With r2SCAN+rVV10, we obtain for RbAuTe2 in P4/mbm an in-plane (ab) electron effective mass of 2.7 mₑ and an effective mass of electrons along the crystallographic c axis of 0.24 mₑ.